Compound & Space group & Functional & Result \\
\hline
TiMnH4 (titanium manganese hydride) & I41/amd & PBEsol & cell volume per atom 6.2 Å³ per atom \\
brannerite-type magnesium metavanadate & - & r2SCAN+U & calculated VBM–CBM gap 3.02 eV \\
Sc-Fe-Co compound ScFe2Co3 & P4/mmm & r²SCAN & formation energy -0.20 eV per atom \\
AgInTe & P4/nmm & r²SCAN & ρ 6.70 g/cm³; atomisation energy per atom 2.64 eV per atom; D(E_F) 0.05 per eV per atom \\